DFT results

When a neutral S antisite on the Se site (S_Se) (site 1 of 3) in ZrSSe (P3m1, #156) (36-site supercell, all Δμ = 0 relative to the elemental phases) is calculated with MACE-MPA-0 (machine-learned potential) (remark: doubtful: it includes the strain energy of another functional's geometry), the energy of formation is -0.40 eV.

When fcc Ir (Fm-3m) is calculated with RPBE, the density of states N(E) averaged over approximately EF ± 0.4 eV is 0.933 states/eV per atom.

When the neutral Cr vacancy (V_Cr) in cubic Laves phase NbCr2 (supercell size: 24 atoms, chemical potential limit: Nb-rich) is calculated with DFT-LDA (remark: doubtful: it includes the strain energy of another functional's geometry), the energy of formation is 3.12 eV.

When a sheet of 1T-TiSe2 (P-3m1) (4 layers) is calculated with DFT-LDA, the density of states N(E) averaged over approximately EF ± 0.2 eV is 0.330 states/eV per atom.

We ran optB86b-vdW on hexagonal GaTe (remark: doubtful) and found that its density of states N(E) averaged over approximately EF ± 0.2 eV is 0.019 states/eV per atom.

We ran hybrid DFT (HSE06) on the neutral O vacancy (V_O) in reidite (ZrSiO4) (calculated in a cell of 24 atoms) and found that its calculated largest gap near EF is 3.265 eV and its calculated energy gap between occupied and unoccupied states is 3.265 eV. When undoped ZrSiO4 (amorphous) is measured, the band gap is 6.0 eV.

We ran DFT (PBE) on the (11-20) face of indium aluminum arsenide (In4AlAs5) (R3m, #160) (8.6 Å slab) and found that its IP is 5.00 eV.

When a (001) film of MoPt2 (about 12 Å thick, with Ag for the outermost Pt) is calculated with DFT (PBEsol), the density of states N(E) averaged over approximately EF ± 0.2 eV is 0.724 states/eV per atom.

We ran DFT (PBE) on HfZrGe2O8 (Cm, #8) and found that its hole conductivity effective mass (directional harmonic mean) is 2.368 mₑ.

We ran DFT (PBE) on the (11-20) surface of SnGe2SeTe2 (P3m1) (4.2 Å film) and found that its electron affinity is 3.94 eV.

We ran PBE+D3(BJ) on the intermetallic Ca2Sn (001) surface (Pnma, #62) (4.8 Å slab) (remark: doubtful: it includes the strain energy of another functional's geometry) and found that its surface energy σ is 0.98 J/m².

When the β-NiMn (110) surface (10.3 Å slab) is calculated with DFT (PBE), the electron work function is 4.58 eV.